We ran r²SCAN ΔSCF on a tellurium substitutional paired with a hydrogen interstitial in diamond cubic Si (charge +1, atom: Te with 4 Si at 2.59 to 3.08 Å, part of the defect) (remark: such values missed their lab check, which had only other elements; one k-point can split like atoms by about 0.3 eV) and found that its Te 3d core-level binding energy shift relative to substitutional Te on the Si site in charge state +2 is -0.83 eV, its initial-state contribution to the Te 3d core-level shift relative to substitutional Te on the Si site in charge state +2 is -0.92 eV and its final-state screening term in ΔEB(Te 3d) relative to Te_Si(q = +2) is 0.09 eV.

When the reaction O-Hf(NEtMe)3* + O → O-Hf(NEtMe)2(NMeCHMe)* + OH (hydrogen abstraction by a radical; following O-H* + Hf(NEtMe)4 → O-Hf(NEtMe)3* + HNEtMe; the grafted Hf is bonded to two O of the surface) on hydroxylated monoclinic HfO2(-111) with 2.3 terminal and 2.3 bridging OH/nm² (1.31 nm² cell) is calculated with RPBE//r²SCAN+rVV10 (remark: not checked against measurements), the overall reaction energy, from separated reactants to separated products is -0.77 eV and the reaction energy ΔE, separated reactants → separated products, at the most favorable site found is -0.83 eV.

When HfO2:(Y,Ta) in the polar Pca2₁ phase, on 6.25% and 6.25% of cation sites respectively (stress-free, one quasi-random Hf28Y2Ta2O64 cell, uniform polarization reversal through the tetragonal structure) is calculated with r²SCAN (remark: the same calculation in r2SCAN+rVV10 missed its lab check; real films switch at far lower fields), the intrinsic Ec from the steepest slope of the path (forward) is 15.8 MV/cm and the backward-switching intrinsic Ec, from the steepest gradient of the energy–polarization path is 16.5 MV/cm.

We ran rev-vdW-DF2 on the reaction MoO2Br2(g) + 3 SiH4(g) → Mo(s) + SiBr2(g) + 2 SiH3OH(g) + 2 H2(g) (remark: this method missed its lab check, putting depositions too far uphill) and found that its E_elec(products) − E_elec(reactants) is -0.86 eV, its ΔG_rxn (200 °C, each gas at 1 bar) is -1.48 eV, its ΔG_rxn (300 °C, each gas at 1 bar) is -1.63 eV and its ΔG_rxn (400 °C, each gas at 1 bar) is -1.79 eV.

We ran r²SCAN+rVV10//rev-vdW-DF2 on CH2N adsorbed on Al/Rh-terminated RhAl(110) (remark: the same calculation in rev-vdW-DF2 missed its lab check) and found that its ΔE_form with CH4, NH3 and H2 gases as the energy reference is 1.30 eV.

We ran DD-r²SCAN on a hydrogen interstitial paired with a nitrogen interstitial in 4H-SiC (net spin 1 μB at charge +1 and 0 μB at charge 0) and found that its mass-weighted structural difference ΔQ = (Σ mi ΔR_i²)^½ between charge states +1 and 0 is 0.70 amu^½ Å and its peak atomic displacement for the +1/0 charge-state pair is 0.06 Å.

We ran one-shot HSE06 on r²SCAN+rVV10 orbitals and geometries on a Pca2_1 ZrO2 (111) slab in vacuum (2 cation layers) (polar axis c, with 4 H2O taken up on each face and 1 × (H⁺ taken off on the positive face and H⁺ added on the negative face) per 46 Å² cell) (remark: not checked against measurements; some molecules are loosely bound and turn easily; sensitive to the arrangement of H; the k-mesh can miss a band edge) and found that its ionization energy (IE) of the surface toward which the polarization points is 7.00 eV, its IP (P⁻ surface) is 6.35 eV, its electron affinity of the positive polar surface is 1.18 eV, its Eea (negatively polarised face) is 0.53 eV and its computed energy band gap (counting any surface states) is 5.8 eV.

We ran ωB97X-D3(BJ) on gaseous CF3OCF=CF2⁻ (doublet, anion of: perfluoro(methyl vinyl ether)) and found that its minimum Hirshfeld atomic charge q(F) is -0.17 e, its max. Hirshfeld charge on one F atom is -0.12 e, its minimum Hirshfeld atomic charge q(C) is -0.15 e, its max. Hirshfeld charge on one C atom is 0.25 e, its Hirshfeld charge q(O) is -0.20 e and its minimum F atomic spin population (Hirshfeld) is 0.00.

We ran r²SCAN with HSE06 band edges on a carbon interstitial in zinc-blende GaAs (F-43m) (in the growth that favours it most, with chemical potentials relative to the elements of 0 eV for C) (remark: a lower state may be missing; not checked against measurements) and found that its formation energy E_f of the defect with charge +2 for a Fermi level at the top of the valence band is 4.79 eV, its formation energy E_f of the defect with charge +1 for a Fermi level at the top of the valence band is 4.44 eV, its formation energy E_f of the defect with charge 0 for a Fermi level at the top of the valence band is 4.88 eV, its formation energy E_f of the defect with charge -1 for a Fermi level at the top of the valence band is 5.90 eV, its formation energy E_f of the defect with charge -2 for a Fermi level at the top of the valence band is 7.69 eV and its defect formation energy with EF halfway between the VBM and CBM is 4.88 eV.

We ran PBEsol on r²SCAN+rVV10 geometries on perovskite-phase SrTiO3 with Ba occupying 4 of the Sr sites in 8 formula units (one quasi-random cell, stress-free, space group Cc, pseudocubic axes a ≤ b ≤ c) (remark: this method missed its lab check) and found that its ε∞,aa is 6.14, its high-frequency relative permittivity ε∞ in the b direction is 6.14 and its ε^∞_cc is 6.09.

We ran HSE on an O vacancy near the interface of amorphous ZrO2 on amorphous SiO2 (3.1 Å into the amorphous SiO2 from interface 1, at a site bonded to 2 Si) (remark: one site in one model) and found that its spin-only total magnetic moment of the supercell, charge state +2 is 0.00 Bohr magnetons and its shortest Si···Si separation across the vacancy, charge state +2 is 4.22 Å.

We ran r²SCAN+rVV10//rev-vdW-DF2 on the reaction Co(CH2CHCH2)(CO)3(g) + 4 SiH2I2(g) → CoSi2(s) + 2 SiI4(g) + CH3CHCH2(g) + 3 CO(g) + 7/2 H2(g) (remark: this method missed its lab check, putting depositions too far uphill) and found that its E_elec(products) − E_elec(reactants) is 0.44 eV, its ΔG_rxn (200 °C, each gas at 1 bar) is -2.16 eV, its ΔG_rxn (300 °C, each gas at 1 bar) is -2.65 eV and its ΔG_rxn (400 °C, each gas at 1 bar) is -3.15 eV.